DFT results

| formula | space group | case | method | remark | result |
|---|---|---|---|---|---|
| SiF adlayer on the Si-terminated C49-TiSi₂(021) surface (a < c < b) | - | 1.36 nm² surface supercell | rev-vdW-DF2 | not checked against measurements; at best metastable in rev-vdW-DF2 | E_f/adsorbate (mean) at 13.3 per nm², gas references HF, SiH₄ and H₂ -1.14 eV |
| a 5-atom Pt cluster on Ru(0001), with a quarter layer of O in hcp hollows (2×2) | - | unreacted with the surface | r2SCAN+rVV10 | this method missed its lab check; a larger cell may hold a lower, longer shape; rests on an intact structure that is metastable against reacting with the surface; the slab's magnetism may be an artefact | energy of the heaped or upright form less the flat-lying form 0.60 eV |
| Ge dangling bond, two Ge and one Si backbonds, near the SiO₂/Si₀.₂₅Ge₀.₇₅(001) interface with relaxed Si₀.₂₅Ge₀.₇₅ | - | 0.5 Å into the Si0.25Ge0.75 from interface 2, total charge 0, reaction: Ge• + H2O → Ge-OH + H | RPBE | one path at one site in one model; the released atom ends up bonded, not free; not checked against measurements | forward barrier height 1.31 eV; reverse barrier 0.63 eV; energy of reaction (final minus initial state) 0.67 eV |
| gas-phase formation of TiClF₃ and SiH₂ClF from TiF₄ and SiH₂Cl₂ via ligand exchange | - | - | PBE0-D3(BJ)//ωB97X-D3(BJ) | not checked against measurements | activation enthalpy at 298 K relative to the separated reactants on the singlet surface 62.8 kJ mol⁻¹ |
| amorphous multicomponent oxide with In, Ga and Zn cations in a mole ratio of 10:1:1 | - | O atom (neighbours In at 2.11 Å (which has 4 O), In at 2.14 Å (6 O), In at 2.20 Å (5 O), In at 2.21 Å (6 O); 2.64 Å from the defect) at an O vacancy (charge +1; the missing O was bonded to 4 In; nearest metals In at 2.2 Å, In at 2.2 Å, In at 2.3 Å, In at 2.3 Å and In at 3.4 Å) | LAK on r2SCAN geometries | a learned potential made the glass; it may ionize in a larger cell; this form is never the stable one in HSE06 | s-projected atomic spin population (PAW sphere) 0.007 electrons; p-orbital spin population in the atom's PAW sphere 0.043 electrons |
| 3C-SiC | F-43m | Ga on C's site | DD-RSH-CAM | this method missed its lab check on levels | full width at half maximum of the emission band at 300 K for hole capture at charge -1 0.42 eV |
| diamond cubic silicon | - | defect pair of O at an interstitial site and O at an interstitial site (Oᵢ–Oᵢ), charge 0, atom: O with 2 Si at 1.62 to 1.64 Å, part of the defect | PBEsol ΔSCF on r2SCAN geometries | such values missed their lab check; one k-point can split like atoms by about 0.3 eV | O 1s core-level binding energy shift relative to interstitial O in charge state 0 0.20 eV |
| isolated system of one neutral beryllium atom and one neutral scandium atom | - | ΔE = E_pair − ΣE_atom, lowest electronic state identified | scalar-relativistic PBE0 | not checked against measurements | potential energy of interaction with the atoms 1.3 Å apart 7.183 eV; potential energy of interaction with the atoms 1.4 Å apart 5.289 eV; potential energy of interaction with the atoms 1.5 Å apart 3.953 eV; potential energy of interaction with the atoms 1.6 Å apart 2.879 eV; potential energy of interaction with the atoms 1.8 Å apart 1.407 eV; potential energy of interaction with the atoms 2 Å apart 0.226 eV |
| polar Pca2₁ phase of ZrO₂ with 6.25 cat.% Sr and compensating vacancies on 3.12% of O sites | - | one Zr₃₀Sr₂O₆₂ quasi-random supercell as a single-domain (111) film, equibiaxial strain of 0%, Voigt axes set with 1 on the long axis and 3 on the polarization vector counted from the fluorite structure | r2SCAN meta-GGA | not checked against measurements | second-order elastic constant C11 320 GPa; second-order elastic constant C22 335 GPa; second-order elastic constant C33 344 GPa; second-order elastic constant C23 112 GPa; second-order elastic constant C13 100 GPa; second-order elastic constant C12 125 GPa |
| gas-phase reaction Al(NMe2)2(OiPr) → Al(NMe2)2 + OiPr | - | - | a collision-limit estimate on CCSD(T)//PBE0-D3(BJ) | not checked against measurements | upper-limit estimate of log10(k∞ / s⁻¹) at T = 200 °C -34.5; upper-limit estimate of log10(k∞ / s⁻¹) at T = 300 °C -25.0; upper-limit estimate of log10(k∞ / s⁻¹) at T = 400 °C -18.3 |
| non-crystalline Si₂N₂O with functional groups at areal densities of 1.7 nm⁻² (NH₂), 3.4 nm⁻² (OH) and 3.4 nm⁻² (NH) | - | etch step (*O)SiF3 + HF(g) → *OH + SiF4(g) (HF breaking the last Si-O back bond; once the site has reacted with 2 HF; the site also has a dative bond to *NH2), at the Si that starts bonded to F at 1.64, F at 1.64, F at 1.67, N at 1.75 and O at 1.77 Å, whose 1.77 Å bond breaks, 1.18 nm² cell | HSE06-D3(BJ)//r2SCAN+rVV10 | not checked against measurements; one patch of a glass that a learned potential made; one site of one small amorphous model; the reference surface relaxed to a lower form; the surface is metastable, as it has a lower form | E_ads = E(surface + reactant) − E(surface) − E(reactant) -0.67 eV; rxn energy (sep. reactants → sep. products, best site found) -0.33 eV |
| SiCl₃OCH₃/TaSi₂(101̄2) (Si-terminated) | - | - | r2SCAN+rVV10//rev-vdW-DF2 | the same calculation in rev-vdW-DF2 missed its lab check | adsorption energy ΔE_ads (exothermic negative) -0.52 eV; ΔE_form against gas-phase CH₄, H₂O, SiH₄, HCl and H₂ -2.81 eV |
| indium gallium zinc oxide | R3m, no. 160 | substitutional N impurity at the O site (NO), ordered structure, O site coordinated by 3 Ga and 1 Zn, neutral charge state, 1 unpaired electron, defect concentration 1×10²⁰ cm⁻³, directionally averaged | PBEsol (partly with r2SCAN force constants) + T-matrix and Boltzmann transport | the same calculation in r2SCAN missed its lab check; leaves out scattering by the defect's spin or reorientation; the real, disordered material conducts heat much less well | thermal conductivity (lattice part, 200 K) 38.3 W/mK; thermal conductivity (lattice part, 400 K) 15.7 W/mK; thermal conductivity (lattice part, 600 K) 9.82 W/mK |
| atomic F adsorbed on aminated monoclinic HfO2(001), with 3.8 bridging NH2 and 3.8 bridging OH per nm² | - | coverage of 0.95 nm⁻² | r2SCAN+rVV10 | the surface is metastable, as it has a lower form; a bond of the surface opens | closest bonding distance of adsorbate F to surface Hf 2.13 angstrom |
| Ni(111) surface carrying 1.6 adsorbed sulfur atoms per nm², with no termination before adsorption | - | reaction 1/2 S2(g) → S(surface), surface unit cell of 0.62 nm² | RPBE//r2SCAN+rVV10 | r2SCAN+rVV10 missed its lab check; its electronic state is in doubt | mean differential reaction energy over the range from zero to this coverage -2.21 eV |
| bare W(110) | - | reaction Hf(OiPr)4 → C12H27HfO4* + H* (by C-H scission; Hf(OiPr)4 = tetraisopropoxohafnium) at a full inhibitor layer of butanethiol (bound by BuSH → C4H9* + S* + ½ H2; 2.7 per nm²), 1.48 nm² cell | r2SCAN+rVV10 | an unconfirmed saddle | length of the reacting C–H bond in the transition-state structure 1.42 angstrom; length of the reacting H–W bond in the transition-state structure 1.83 angstrom; length of the reacting C–W bond in the transition-state structure 2.47 angstrom |